Compound	System	Method	Remark	Result
model SiOCH: methylated a-SiO2, 2.8 Si-CH3 nm⁻², 1.4 OH nm⁻²	reaction O-H* + Mo(PhEt)2 → O-Mo(PhEt)(PhEt·H)* (Mo(PhEt)2 = bis(ethylbenzene)molybdenum), A = 1.45 nm² per cell	r2SCAN+rVV10	one patch of a glass that a learned potential made; the slab may have a lower form	bond distance of the new H-C bond in the final state 1.09 Å; bond distance of the new Mo-O bond in the final state 2.11 Å
amorphous Si3N4 with 4.3 NH2 and 4.3 NH per nm²	reaction N-H* + BuCHCH2 → N-(BuCHCH2·H)* (BuCHCH2 = 1-hexene), 1.16 nm² cell	r2SCAN+rVV10	its edge-sharing tetrahedra may be unusually reactive; one patch of a glass that a learned potential made; the slab has a lower form	bond distance of the new H-C bond in the final state 1.09 Å; bond distance of the new C-N bond in the final state 1.47 Å